Q: What does GFN1-xTB (tight binding) give for B2NP in #115 (remark: without LO-TO splitting)?
A: The highest-frequency Γ mode without LO–TO splitting is 909 cm^-1.